Simulation summary

[PBEsol] Si: silicon with 1 As and 1 B added, and 1 Si removed, in charge state −1, structure 4d6c38: energy change from the start = -0.68 eV